LuGa3Al2P6 in P3m1; r2SCAN meta-GGA; electron effective mass 0.91 m0
RbScTe2 in P6_3/mmc; r2SCAN meta-GGA; directionally averaged hole effective mass (harmonic mean) 0.368 m0
Ca2C4N4SeS3 in P1; HSE06 hybrid DFT; mass density 2.337 g/cm3; average nearest-neighbor distance ⟨dNN⟩ 1.506 Å; a-axis lattice constant 6.014 Å; unit-cell edge length b 6.003 Å; lattice constant c 7.843 Å; mean nearest-neighbour (NN) separation for sulfur 1.620 Å
MgHgZn2S4 in I-42m; GGA-PBEsol; lowest ω_opt(Γ) (< 0 if imaginary) 52.45 cm⁻¹; mean electronic dielectric constant ε∞ 6.221; polarization-averaged long-wavelength refractive index 2.494; birefringence n∥ − n⊥ relative to the optic axis 0.021